{"compound": "β-phase Si3N4(0001) with mixed surface termination, 6.0 NH2 plus 6.0 NH per nm²", "system": "etch step (*N)2(*NH)SiF + HF(g) + NH3(g) → (*N)(*NH)SiF2 + *NH + NH3(g) (HF breaking the Si-N back bond (to *N), with NH3 as the proton's relay), simulation cell with a 1.50 nm² cross-section parallel to the surface", "method": "r2SCAN+rVV10", "remark": "this method missed its lab check on barriers; a better way to the gas may need less; a higher saddle may lie on the way; the saddle covers only a later part of the step", "overall energy barrier, desorption included (largest energy rise from any state to any later state) [eV]": 1.26}